Computed values

r2SCAN + spin-orbit coupling gives Fe9Nb2Y (R-3m) a μ_orb of Y (spins ∥ c) of -0.005 Bohr magnetons and an Y orbital magnetic moment (spin quantization axis along a) of -0.004 Bohr magnetons.

r2SCAN + spin-orbit coupling predicts that Y2Co2Ni15 (R-3m) has a μ_orb of Y (spins ∥ c) of -0.007 Bohr magnetons and an Y orbital magnetic moment (spin quantization axis along a) of -0.007 Bohr magnetons.

r2SCAN+rVV10 with HSE06 band edges gives Te-site I (ITe) in 2H-molybdenum(IV) telluride (in the growth that favours it most) a formation energy (charge -1, Fermi level at VBM) of 3.13 eV.

r2SCAN with HSE06 band edges gives Sn-site Al (AlSn) in stannic selenite (P21/c) (in the growth that favours it most) (remark: further charges may be stable) a formation energy with the Fermi level at midgap of 0.23 eV.

r²SCAN predicts that FeCoNiIr (Pmmm) has an Ir NQCC (absolute value) of 76.8 MHz and a highest Ir NQR frequency of 39.8 MHz.

r2SCAN + spin-orbit coupling gives Cl2CrCs2F4 (I4/mmm) a magnetocrystalline anisotropy K of -0.23 MJ/m³ and a MCA energy of -0.29 meV per magnetic atom.

HSE06 + spin-orbit coupling gives holes in CuInSeS (I212121) a maximum power factor divided by relaxation time at 300 K of 14 ×10¹⁰ W/(m K² s), a maximum power factor divided by relaxation time at 600 K of 42 ×10¹⁰ W/(m K² s) and a maximum power factor divided by relaxation time at 900 K of 68 ×10¹⁰ W/(m K² s).

r2SCAN + spin-orbit coupling predicts that FeCuZn6 (P4/mmm) has a magnetocrystalline anisotropy K of 0.021 MJ/m³ and a MCA energy of 0.014 meV per magnetic atom.

r²SCAN gives the 193Ir nuclear gamma resonance (NGR) spectrum of Al3Hf3IrPd2 (P-62m) a quadrupole splitting ΔE_Q of Ir of 1.89 mm/s, an electric field gradient V_zz at Ir of 12.3 ×10²¹ V/m² and a quadrupole asymmetry parameter for iridium of 0.00.

r²SCAN gives BiCa2HfO6 (R3) a single-axis rms displacement u_rms (Ca, 298 K) of 0.081 Å, a single-axis rms displacement u_rms (Bi, 298 K) of 0.065 Å, a single-axis rms displacement u_rms (Hf, 298 K) of 0.062 Å and a single-axis rms displacement u_rms (O, 298 K) of 0.088 Å.

r²SCAN predicts that lanthanum substituted for germanium or silicon at the interface between SiO2 and the Si0.75Ge0.25(001) substrate (0.83×10¹⁴ per cm²) (remark: an idealized interface; this method failed its lab check) has an energy of segregation to the interface from within Si0.75Ge0.25 of -2.10 eV.

r²SCAN gives PtRhTa (Imm2) an electric field gradient V_zz at Pt of -12.3 ×10²¹ V/m² and a quadrupole asymmetry parameter for platinum of 0.79.